Computed values

* tetragonal NaCuRe$_2$O$_8$ (sodium copper rhenium oxide) (I$\bar{4}$): PBEsol (remark: doubtful) hole conductivity effective mass (directional harmonic mean) 5.491 mₑ
* 3C-SiC (F$\bar{4}$3m), under uniaxial strain of -0.75% in the [110] direction: PW91 hole conductivity effective mass (directional harmonic mean) 0.502 mₑ [experimental value: unstrained SiC (3C, F-43m): hole mass = 0.45 m_e]
* luzonite Ga$_3$AlAs$_4$, +1.2% equibiaxial strain in (001): r2SCAN hole conductivity effective mass (directional harmonic mean) 0.147 mₑ, energy relative to the unstrained structure 2.407 meV/atom, direction-averaged in-plane stress σ$_{ip}$ (positive for tension) 1.419 GPa
* HfCl4 (P2/c): r2SCAN (remark: doubtful) hole conductivity effective mass (directional harmonic mean) 1.726 mₑ
* Sn3PtS7Se (R3m): PW91 hole conductivity effective mass (directional harmonic mean) 0.918 mₑ
* rock-salt GaN (Fm-3m), +0.8% uniaxial strain along [111]: PW91 (remark: doubtful) hole conductivity effective mass (directional harmonic mean) 0.658 mₑ [experimental value: unstrained GaN (P63mc): hole mass = 0.6 m_e (300 K)]
* monoclinic Sc$_3$B$_5$N$_8$ (C2): PBE (remark: doubtful) hole conductivity effective mass (directional harmonic mean) 2.202 mₑ
* monoclinic Sr$_2$ZnWO$_6$, under uniaxial strain of -1.5% in the [010] direction: PBEsol (remark: doubtful) hole conductivity effective mass (directional harmonic mean) 0.810 mₑ
* PbZnS2 (R-3m), -4.5% biaxial strain in the (0001) plane: rev-vdW-DF2 hole conductivity effective mass (directional harmonic mean) 0.389 mₑ, energy relative to the unstrained structure 31.06 meV/atom, direction-averaged in-plane stress σ$_{ip}$ (positive for tension) -4.587 GPa
* tetragonal ScSr$_2$NbO$_6$ (scandium strontium niobium oxide) (P4/mmm): PBEsol (remark: doubtful) hole conductivity effective mass (directional harmonic mean) 1.399 mₑ
* orthorhombic CdMgBr$_2$I$_2$ (Pmm2): PBE+D3(BJ)+SOC (remark: doubtful) hole conductivity effective mass (directional harmonic mean) 0.770 mₑ
* monoclinic NaOH (P21/m), +0.75% biaxial strain in the (010) plane: PBE (remark: doubtful) hole conductivity effective mass (directional harmonic mean) 1.357 mₑ
* trigonal PbSi$_5$C$_6$ (P3m1): GFN1-xTB (tight binding) hole conductivity effective mass (directional harmonic mean) 1.496 mₑ, G$_{Hill}$ 116.9 GPa, Hill-averaged Young's modulus 289.4 GPa, elastic stiffness constant C$_{11}$ 356.6 GPa, elastic stiffness constant C$_{12}$ 114.5 GPa
* tetragonal Ga$_2$Te$_5$ (gallium telluride) (I4/m): PBEsol hole conductivity effective mass (directional harmonic mean) 0.280 mₑ
* monoclinic GeSi$_9$ (Cm), pressurized to 6 GPa: GFN1-xTB (tight binding) hole conductivity effective mass (directional harmonic mean) 0.281 mₑ
* beta-BiI (C2/m), +3% biaxial strain in the (001) plane: revPBE+D3 hole conductivity effective mass (directional harmonic mean) 0.577 mₑ, energy relative to the unstrained structure 10.78 meV/atom, direction-averaged in-plane stress σ$_{ip}$ (positive for tension) 1.294 GPa
* MoS$_2$ (molybdenum sulfide), 2D sheet, +3% uniaxial strain along the shortest lattice vector, other dimensions fixed: GFN1-xTB (tight binding) hole conductivity effective mass (directional harmonic mean) 1.054 mₑ, energy relative to the unstrained structure 6.947 meV/atom, uniaxial membrane stress (negative in compression) 2.303 N/m
* monoclinic MgCd$_2$ZnO$_4$ (magnesium cadmium zinc oxide) (Pm): PBEsol hole conductivity effective mass (directional harmonic mean) 0.358 mₑ
* trigonal InGaSe$_2$ (indium gallium selenide) (P3m1), +0.75% equibiaxial strain in (0001): PBEsol+D3(BJ) (remark: doubtful: the gap is so narrow that the bands may be inverted) hole conductivity effective mass (directional harmonic mean) 0.132 mₑ
* orthorhombic tridymite (SiO$_2$) (C222$_1$): LDA (remark: doubtful) hole conductivity effective mass (directional harmonic mean) 2.378 mₑ
* tetragonal K$_2$PdCl$_4$ (potassium palladium chloride) (P4/mmm), +2.4% equibiaxial strain in (100): PBEsol (remark: doubtful) hole conductivity effective mass (directional harmonic mean) 5.487 mₑ
* InP (R-3m), at 12 GPa: GLLB-SC hole conductivity effective mass (directional harmonic mean) 0.253 mₑ [experimental value: InP (F-43m) at ambient pressure: hole mass = 0.64 m_e (weighted average)]
* HfGeO4 (P2/c): PBE (remark: doubtful) hole conductivity effective mass (directional harmonic mean) 2.509 mₑ
* SnGe2SiO8 (Immm), +1.5% uniaxial strain along [001]: PBEsol hole conductivity effective mass (directional harmonic mean) 1.363 mₑ, energy relative to the unstrained structure 2.298 meV/atom, applied uniaxial stress (σ > 0 for tension) 5.434 GPa
* monoclinic SnSiO$_4$ (P2$_1$): PBE (remark: doubtful) hole conductivity effective mass (directional harmonic mean) 4.195 mₑ
* cubic PbSiO$_3$ (Pm$\bar{3}$m), +1.6% equibiaxial strain in (111), other strain components zero: GLLB-SC hole conductivity effective mass (directional harmonic mean) 0.642 mₑ
* monoclinic HfSn$_2$SiO$_8$ (C2/m): SCAN hole conductivity effective mass (directional harmonic mean) 1.693 mₑ
* trigonal Ga$_2$AlAs$_3$ (gallium aluminum arsenide) (P3m1), -0.75% equibiaxial strain in (0001): PBEsol hole conductivity effective mass (directional harmonic mean) 0.124 mₑ, energy relative to the unstrained structure 1.438 meV/atom, direction-averaged in-plane stress σ$_{ip}$ (positive for tension) -1.247 GPa
* tetragonal La$_2$ScAlO$_6$ (lanthanum scandium aluminum oxide) (I4/m), -0.8% equibiaxial strain in (001): PBEsol hole conductivity effective mass (directional harmonic mean) 1.005 mₑ, energy relative to the unstrained structure 1.754 meV/atom, direction-averaged in-plane stress σ$_{ip}$ (positive for tension) -2.711 GPa
* orthorhombic Pb$_2$ZrSnO$_6$ (lead zirconium tin oxide) (Pmm2): PBEsol hole conductivity effective mass (directional harmonic mean) 0.637 mₑ
* Ca2H3NO6 (P-62m): r2SCAN hole conductivity effective mass (directional harmonic mean) 3.395 mₑ
* triclinic Hf$_3$ZrSe$_8$ (hafnium zirconium selenide) (P$\bar{1}$): r2SCAN+rVV10 hole conductivity effective mass (directional harmonic mean) 0.321 mₑ